At the DFT-PBEsol level, monoclinic WYN₃ (space group P2₁/m, No. 11) shows a lattice constant a of 5.684 Å, a lattice constant b of 3.605 Å, a lattice constant c of 7.892 Å, a density of 6.795 g/cm³, a mean distance to the nearest neighbour of 1.960 Å and a β of the conventional cell of 108.0 °.